Computed values

| compound | symmetry | system | method | remark | result |
|---|---|---|---|---|---|
| Zn$_3$Ni$_2$V | #123 | using the NbNi$_2$Zn$_3$ cell parameters | GGA-PBEsol | - | D(E) averaged from about 0.2 eV below to about 0.2 eV above E$_F$ 0.587 states/eV per atom |
| InTlB$_2$O$_6$ | #148 | (11$\bar{2}$0) plane strained biaxially by -1% | GGA-PBEsol | - | computed E$_g$ 1.73 eV |
| C$_2$H$_4$N$_2$S$_2$ | #14 | at 3 gigapascals | r2SCAN+D4 | doubtful | conduction-band effective mass 1.89 mₑ |
| PtRuLaSi$_2$ | #129 | - | vdW-DF2 | - | ΔH$_f$ -0.84 eV/atom |